DFT results

1. ScHfPb (space group P4/nmm): LAK density of states N(E) averaged over approximately E_F ± 0.2 eV 0.507 states/eV per atom